First-principles data

* cerium rhodium arsenide (CeRhAs) [Pnma, orthorhombic]: HSE maximum absolute local magnetic moment on Ce (atomic-sphere integration) 0.92 μ_B, maximum absolute local magnetic moment on Rh (atomic-sphere integration) 0.11 μ_B
* BaNaSeF [P4/nmm, tetragonal]: r2SCAN+rVV10 shifted to the HSE06 gap refractive index in the long-wavelength limit 1.97, ion-clamped dielectric constant 3.87, index of refraction at 589 nm 2.05, long-wavelength Δn 0.039, 589 nm birefringence 0.045, Abbe value 17